{"compound": "hexagonal Mo2PS2", "space_group": "P6_3/mmc, no. 194", "method": "DFT (r2SCAN)", "shear elastic modulus [GPa]": 34, "E [GPa]": 85}
{"compound": "triclinic Al16P8I13Br11", "space_group": "P1, no. 1", "system": "substitutional Te impurity at the I site", "method": "r²SCAN, against HSE06's band edges", "donor transition level below the conduction band minimum [eV]": 2.72, "acceptor CTL w.r.t. VBM [eV]": 1.09, "deepest defect level measured from the nearest band edge [eV]": 1.09, "peak emission energy E_em of the defect [eV]": 1.59, "classical capture barrier height in the configuration coordinate diagram [eV]": 1.68}
{"compound": "MnIrSn", "space_group": "F-43m", "method": "DFT (r2SCAN)", "compression modulus [GPa]": 132}
{"compound": "tetragonal Ba3BN3", "space_group": "P4/mmm, no. 123", "system": "(100) surface", "method": "DFT (r2SCAN)", "surface formation energy [J/m²]": 0.50}
{"compound": "Ta3Sb5O16", "space_group": "P-1", "method": "DFT-PBEsol", "atomic volume [Å3/atom]": 13.5}
{"compound": "tetragonal MgCuGe", "space_group": "P4/nmm, no. 129", "system": "(112) surface", "method": "DFT (r2SCAN)", "surface formation energy [J/m²]": 1.07}
{"compound": "rhombohedral dicalcium nitride (Ca2N)", "space_group": "R-3m, no. 166", "method": "r²SCAN+rVV10", "magnetic moment per atom [Bohr magnetons per atom]": 0.00}
{"compound": "CaHfN2", "space_group": "R-3m", "method": "DFT (r2SCAN)", "atomic volume [Å3/atom]": 13.0}